First-principles data

TaW2Nb in #12, cell parameters taken from TaW2Mo by PBEsol -> average DOS within approximately ±0.2 eV of the Fermi level 0.673 states/eV per atom, mean Fermi speed 6.785 10⁵ m/s, direction-averaged Drude plasma frequency 8.217 eV, bulk resistivity × MFP, directional mean 6.569 10⁻¹⁶ Ω m²
Ta5V in #164 by SCAN (remark: doubtful) -> average DOS within approximately ±0.2 eV of the Fermi level 1.356 states/eV per atom
Ti3Ga in #194, cell parameters taken from Ti3Sn by LDA -> average DOS within approximately ±0.2 eV of the Fermi level 0.999 states/eV per atom
HfZr2S2Se2Te2 in #8 by HISS -> average DOS within approximately ±0.2 eV of the Fermi level 0.024 states/eV per atom
Sc3Pd2Ni in P4/mmm by SG4 -> average DOS within approximately ±0.2 eV of the Fermi level 0.622 states/eV per atom
NbRh2Al3 in #123 by optPBE-vdW -> average DOS within approximately ±0.2 eV of the Fermi level 0.398 states/eV per atom
Y4ZrCu in P4/mmm by HSE06 -> average DOS within approximately ±0.2 eV of the Fermi level 0.846 states/eV per atom
Cu3PS4 (copper thiophosphate) in #215 by PBEsol -> average DOS within approximately ±0.2 eV of the Fermi level 0.166 states/eV per atom, Hill shear modulus 33.93 GPa, VRH-averaged elastic modulus E 90.83 GPa, elastic constant C11 121.0 GPa, elastic constant C12 80.25 GPa, elastic constant C44 47.77 GPa
L12 MnNi3 in Pm-3m by r²SCAN+SOC -> average DOS within approximately ±0.2 eV of the Fermi level 0.505 states/eV per atom, max. atomic spin moment ms 3.623 μB, maximum on-site orbital magnetic moment (absolute value) 0.032 μB [experiment: ordered moment = 3.2 μB (for Mn, ordered alloy)]
CoNiP in #189, cell parameters taken from RhNiP by r2SCAN -> average DOS within approximately ±0.2 eV of the Fermi level 0.798 states/eV per atom, spin polarization around the Fermi energy -36.28 %, max. atomic spin moment ms 1.344 μB
Ca2N2F in #15, biaxially strained by -2% in the (001) plane by r2SCAN -> average DOS within approximately ±0.2 eV of the Fermi level 0.270 states/eV per atom, total energy per atom referenced to zero strain 4.784 meV atom⁻¹, mean in-plane normal stress in the tension-positive convention -2.623 GPa
VMo4 in #166 by HSE06 -> average DOS within approximately ±0.2 eV of the Fermi level 0.401 states/eV per atom, Hill shear modulus 126.8 GPa, VRH-averaged elastic modulus E 330.0 GPa, elastic constant C11 436.8 GPa, elastic constant C12 178.2 GPa, elastic constant C13 211.0 GPa
Ni3Sb in #194 by PBEsol -> average DOS within approximately ±0.2 eV of the Fermi level 0.780 states/eV per atom
Nb5Ru in #123, -0.8% uniaxial strain parallel to [100] by r²SCAN+rVV10 -> average DOS within approximately ±0.2 eV of the Fermi level 0.755 states/eV per atom
BaAg4La in #216 by r2SCAN -> average DOS within approximately ±0.2 eV of the Fermi level 0.861 states/eV per atom, direction-averaged Drude plasma frequency 3.160 eV, bulk resistivity × MFP, directional mean 17.29 10⁻¹⁶ Ω m²
CaLaPd in I4mm by LDA (VWN) -> average DOS within approximately ±0.2 eV of the Fermi level 1.198 states/eV per atom, mean Fermi speed 2.789 10⁵ m/s